DFT results

At the transition-state theory on r2SCAN+rVV10 level, the reaction O-H* + ZnEt2 → O-ZnEt* + C2H6 (first ligand exchange) on hydroxylated hexagonal La$_{2}$O$_{3}$(0001) surface with 10.0 OH/nm² (surface cell area 1.20 nm²) (remark: this method missed its lab check on barriers) shows a log10 of the rate constant of crossing the barrier in s⁻¹ (from the adsorbed state, 100 °C) of 2.1, a log10 of the rate constant of crossing the barrier in s⁻¹ (from the adsorbed state, 200 °C) of 4.2, a log10 of the rate constant of crossing the barrier in s⁻¹ (from the adsorbed state, 300 °C) of 5.6 and a log10 of the rate constant of crossing the barrier in s⁻¹ (from the adsorbed state, 400 °C) of 6.5.
According to harmonic transition-state theory on rev-vdW-DF2, the elementary step COOH* → CO$_{2}$* + H* on the Al/Cu-terminated θ-CuAl$_{2}$(101) surface (remark: this method missed its lab check on barriers) has a log10 of the forward rate constant in s⁻¹ (200 °C) of 5.5, a log10 of the forward rate constant in s⁻¹ (300 °C) of 6.8, a log10 of the forward rate constant in s⁻¹ (400 °C) of 7.8 and a log10 of the backward rate constant in s⁻¹ (300 °C, per site at unit coverages) of 3.2.
According to HSE06 (partly with r2SCAN force constants) + T-matrix and Boltzmann transport, a Ni substitutional on Al (Ni$_\text{Al}$) in Al1 N1 (defect charge -2, spin moment 1 μ$_{B}$, n$_{def}$ = 1×10²⁰ cm⁻³, scattering by free carriers excluded, direction-averaged) (remark: the same calculation in r2SCAN missed its lab check on dopants that give free carriers; the defect's scattering is probably a little low; leaves out scattering by the defect's spin or reorientation; rough, as an atom is too loosely held to be harmonic) has a reduction of the lattice thermal conductivity at 300 K of 61 % and an added thermal resistivity at 300 K of 4.7 m K/kW.
According to r2SCAN ΔSCF, the complex formed by a S substitutional on O and a F substitutional on O (S$_\text{O}$–F$_\text{O}$) in monoclinic HfO$_{2}$ [P2$_{1}$/c] (charge -1, on the O site with 3 Hf at 2.04 to 2.14 Å, atom: F with 3 Hf at 2.12 to 2.36 Å, 5 O at 2.47 to 2.68 Å and 1 S at 2.65 Å, part of the defect) (remark: such values missed their lab check, which had only other elements) has a core-level F 1s binding-energy shift (relative to F on O's site at charge +1) of -1.29 eV, an initial-state part of the F 1s shift (relative to F on O's site at charge +1) of -1.06 eV and a final-state (screening) part of the F 1s shift (relative to F on O's site at charge +1) of -0.23 eV.
At the RPBE//r2SCAN+rVV10 level, the removal of one surface atom as Pd(g) on initially bare Pd(111), after adsorbing 5.1 Br per nm² (0.79 nm² cell) (remark: not checked against measurements; an upper bound; its electronic state is in doubt; r2SCAN+rVV10's magnetism here may be an artefact) shows a removal energy (at the easiest site found, with any ligands taken from the surface) of 3.49 eV.
At the r2SCAN+rVV10 level, the band of the umbrella of CH3 bonded to two Al (one mode per cell) at the reacting site after the step O-SiMe3* + Al2Me6 → O-Al2Me5* + SiMe4 (earlier: SiMe3(NMe2) binds at O-H and loses NMe2 as HNMe2) on low-cristobalite SiO$_{2}$(101) (single-silanol coverage: 4.9 nm⁻²) (1.6 nm² supercell) (remark: not checked against measurements; the product may have lower forms) shows an infrared intensity (per cell, field normal to the surface) of 8.6 km/mol.
At the r2SCAN+rVV10 level, ZrO$_{2}$:(Al,H) in the polar Pca2₁ phase, 6.25% cation-site Al and 3.12% anion-site H (0 GPa, one Zr$_{30}$Al$_{2}$O$_{62}$H$_{2}$ quasirandom supercell, spatially uniform +P to −P switching, tetragonal pathway) shows a volume per cation site (at the transition state) of 33.72 Å³ and a calculated band gap (at the transition state) of 4.3 eV.
According to r2SCAN, a Ga atom (bonded to 4 O; to 5 O without the defect; 3.77 Å from the defect) at two interstitial H from a split H2 (charge 0; as one H on metal and a hydroxyl; the metals nearest to either H are Zn at 1.7 Å, Zn at 2.0 Å, In at 2.5 Å, In at 2.6 Å and In at 2.6 Å) in amorphous phase of In-Ga-Zn-O with 5:1:3 cation stoichiometry (remark: such values missed their lab check; a learned potential made the glass) has a quadrupole coupling C_Q of ⁷¹Ga of -22.4 MHz and a field-gradient asymmetry η of 0.70.
According to HSE06 on r2SCAN geometries, a Zn atom (bonded to 4 O at 1.94 to 2.06 Å) in amorphous Ga-Zn mixed oxide with a molar Ga-to-Zn ratio of 1:1 (quenched sample no. 5, free of defects) (remark: such values missed their lab check; a learned potential made the glass; the sign means little, as η is near 1) has a quadrupole coupling C_Q of ⁶⁷Zn of -19.1 MHz.
According to r2SCAN+rVV10, ZnO:Ca (16.7 cat%), layered hexagonal structure with the layers fixed flat (zero stress, one Zn$_{40}$Ca$_{8}$O$_{48}$ special quasirandom structure (SQS)) has a mean Bader charge of Zn of 1.29 e, a mean Bader charge of Ca of 1.52 e and a mean Bader charge of O of -1.33 e.
At the RPBE//r2SCAN+rVV10 level, the reaction NMe2* → MeN=CH2* + H* (ligand's decomposition on a metal; following HNMe2 → NMe2* + H) on unpassivated Cu(111) surface (surface cell area 0.88 nm²) (remark: not checked against measurements) shows a reaction energy of 0.03 eV.
At the HSE06-D3(BJ)//r2SCAN+rVV10 level, the reaction O-Sn(OMe)3* + H2O → O-Sn(OH)(OMe)2* + MeOH (co-reactant's ligand exchange; following O-H* + Sn(OMe)4 → O-Sn(OMe)3* + MeOH; the grafted Sn is bonded to one O and one OH of the surface) on hydroxylated rutile SnO2(110), with 4.7 terminal OH and 4.7 bridging OH per nm² (1.29 nm² surface cell) (remark: sensitive to the slab's thickness; the starting surface has a lower form) shows a lowest unoccupied level of the slab (after the step, with any gaseous product gone, relative to vacuum) of -5.16 eV.
At the r2SCAN level, an O atom (of a hydroxyl; neighbours In at 2.21 Å (which has 6 O), In at 2.27 Å (5 O), In at 2.33 Å (5 O); H at 0.973 Å; 0.97 Å from the defect) at interstitial H (charge -1; as a hydroxyl; nearest metals In at 2.6 Å, In at 2.6 Å, In at 2.8 Å, In at 2.9 Å and In at 3.3 Å) in amorphous In-Ga mixed oxide with a molar In-to-Ga ratio of 2:1 (remark: not checked against measurements; a learned potential made the glass; metals trap two of the electrons, and in HSE06 such forms are almost never as stable as charge +1; without the cell's charged background, about 0.2 eV higher per unit of positive charge; with the core hole its sign may differ) shows an initial-state O 1s binding-energy shift (relative to its element's mean in the defect-free film) of 0.71 eV and an initial-state O 1s binding-energy shift (relative to the same atom without the defect) of 1.55 eV.
At the RPBE//rev-vdW-DF2 level, the reaction H2* + Br* → HBr* + H* on Al-terminated D023-ZrAl3(110) (remark: the saddle has no imaginary mode on a rigid slab) shows an activation barrier from the separately adsorbed reactants of 1.60 eV.
According to DD-r2SCAN, Be on Ga's site next to Be on Ga's site in wurtzite GaN [P63mc] (in its lowest form at each charge) (remark: not checked against measurements) has a relaxation volume (charge -1, Fermi level at the valence band top) of -9.9 Å³, a relaxation volume (charge -1, Fermi level at the conduction band bottom) of -15.9 Å³, a slope of the formation energy with tensile biaxial strain in the (001) plane (charge -1, Fermi level at the valence band top) of 282 meV/%, a slope of the formation energy with tensile strain under uniaxial stress along [100] (charge -1, Fermi level at the valence band top, minimum over orientations) of 93 meV/% and a slope of the formation energy with tensile strain under uniaxial stress along [100] (charge -1, Fermi level at the valence band top, maximum over orientations) of 98 meV/%.
At the transition-state theory on r2SCAN+rVV10 level, the etch step (*Si)(*SiF)SiF2 + HCl(g) → (*Si)SiClF2 + *SiHF (HCl breaking the Si-Si chain bond; once the site has reacted with 1 F2) on fluorine-terminated silicon (110) with one Si-F bond per top-layer atom (1.25 nm² supercell) (remark: this method missed its lab check on barriers) shows a log10 of the rate of crossing the barrier in s⁻¹ (from the gas at 1 Torr, per free site, 25 °C) of -20.2, a log10 of the rate of crossing the barrier in s⁻¹ (from the gas at 1 Torr, per free site, 250 °C) of -10.4, a log10 of the rate of crossing the barrier in s⁻¹ (from the gas at 1 Torr, per free site, 600 °C) of -5.1, a log10 of the rate constant of crossing the barrier in s⁻¹ (from the adsorbed state, 25 °C) of -14.9, a log10 of the rate constant of crossing the barrier in s⁻¹ (from the adsorbed state, 250 °C) of -3.6 and a log10 of the rate constant of crossing the barrier in s⁻¹ (from the adsorbed state, 600 °C) of 2.4.
According to LAK on r2SCAN geometries, an In atom (neighbours O at 1.99, 2.08, 2.11, 2.23 and 2.36 Å; nearest metal In at 3.24 Å; 2.27 Å from the defect) at an O vacancy (charge +2; the missing O was bonded to 3 In; nearest metals In at 2.3 Å, In at 2.3 Å, In at 2.6 Å, In at 3.0 Å and In at 3.5 Å) in amorphous In$_{2}$O$_{3}$ (a-In$_{2}$O$_{3}$) (remark: such values missed their lab check, which had only other elements; a learned potential made the glass; includes a lasting rearrangement of the glass) has a quadrupole coupling C_Q of ¹¹⁵In of -379 MHz and a field-gradient asymmetry η of 0.57.
At the ωB97M-V//ωB97X-D3(BJ) (ωB97X-V for some structures) level, an intermediate of the gas-phase oxidative addition CoH(PF3)3 + H2 → CoH3(PF3)3 (singlet, with both the old and the new bonds) (remark: not checked against measurements) shows an enthalpy at 298 K relative to the separated reactants of -87.0 kJ/mol.
At the ωB97M-V//ωB97X-D3(BJ) level, the gas-phase silylation Hf(N(CH3)2)4 + Si2H6 → Hf(N(CH3)2)3(SiH3) + SiH3N(CH3)2 (remark: not checked against measurements) shows a reaction enthalpy at 298 K of 32.0 kJ/mol, a Gibbs energy of reaction at 100 °C and 1 bar of 27.8 kJ/mol, a Gibbs energy of reaction at 200 °C and 1 bar of 26.2 kJ/mol, a Gibbs energy of reaction at 300 °C and 1 bar of 24.5 kJ/mol and a Gibbs energy of reaction at 400 °C and 1 bar of 22.8 kJ/mol.
At the RPBE//r2SCAN+rVV10 level, the ligand transfer O* + Htfac → O-H* + tfac* (tfac = trifluoroacetylacetonate), which hands tfac to a top Zr atom (originally bonded to 6 O) on unmodified ($\bar{1}$11) face of monoclinic-phase ZrO$_{2}$ (surface unit cell of 1.33 nm²) (remark: not checked against measurements) shows an adsorption energy before reaction (negative if bound) of 0.28 eV, a reaction energy (from the separated reactants to the product) of -0.34 eV and a reaction energy (from the separated reactants to the product, in the surface's lowest form found) of -0.86 eV.
According to HSE06 on r2SCAN geometries, an O atom (bonded to 3 Ga at 1.84 to 1.99 Å) (the lower in coupling of 2 such) in amorphous Ga$_{2}$O$_{3}$ (a-Ga$_{2}$O$_{3}$) (quenched sample no. 8, free of defects) (remark: such values missed their lab check; a learned potential made the glass) has a quadrupole coupling C_Q of ¹⁷O of 5.12 MHz.
According to r2SCAN ΔSCF, the complex formed by the H interstitial and an O substitutional on As (H$_\text{i}$–O$_\text{As}$) in Al1 As1 (charge +2, atom: Al with 1 O at 1.93 Å and 3 As at 2.42 to 2.52 Å, 1.9 Å from the defect) (remark: such values missed their lab check, which had only other elements; one k-point can split like atoms by about 0.3 eV) has a core-level Al 2p binding-energy shift (relative to the perfect crystal) of 1.38 eV, an initial-state part of the Al 2p shift (relative to the perfect crystal) of 1.18 eV and a final-state (screening) part of the Al 2p shift (relative to the perfect crystal) of 0.20 eV.
At the harmonic transition-state theory on r2SCAN+rVV10//rev-vdW-DF2 level, the elementary step CH$_{3}$OH* → CH$_{3}$O* + H* on the Si-terminated ZrSi$_{2}$(021) surface, axes c < a < b (remark: the same calculation in rev-vdW-DF2 missed its lab check on barriers) shows a log10 of the forward rate constant in s⁻¹ (200 °C) of 10.4, a log10 of the forward rate constant in s⁻¹ (300 °C) of 10.8, a log10 of the forward rate constant in s⁻¹ (400 °C) of 11.2, a log10 of the backward rate constant in s⁻¹ (300 °C, per site at unit coverages) of -4.0 and a log10 of the reaction probability per collision from the gas (300 °C) of 0.0.
According to rev-vdW-DF2 with spin-orbit coupling, a vertically stacked bilayer of HfSSe over ZrS$_{2}$ (HfSSe ordered Se-Hf-S from below) in AbC AbC stacking (stacking sequence read from the bottom up, capital letters denote anions, lattice-matched by strain) (remark: not checked against measurements) has a valence band maximum relative to the vacuum above (at Γ) of -5.769 eV, a share of the valence band maximum on layer 1 from the bottom of 0.00 %, a share of the valence band maximum on layer 2 from the bottom of 100 %, a conduction band minimum relative to the vacuum above (at M) of -5.447 eV, a share of the conduction band minimum on layer 1 from the bottom of 96 % and a share of the conduction band minimum on layer 2 from the bottom of 4 %.